Calculated properties

Within a search for hops corrected in HSE06 (with a learned potential, which alone relaxed some or all structures), Na2Pb3Br8 in R-3m (ion: Br, by: vacancy, directions: 1) (remark: here with no correction for the supercell's size) is found to have a migration barrier for Br by vacancies along the easiest path, by HSE06 of 0.133 eV.
Br5KSn2 in I4/mcm (ion: Br, by: vacancy, directions: 1) was studied in a search for hops corrected in HSE06 (with a learned potential, which alone relaxed some or all structures) (remark: here with no correction for the supercell's size), where its migration barrier for Br by vacancies along the easiest path, by HSE06 equals 0.218 eV.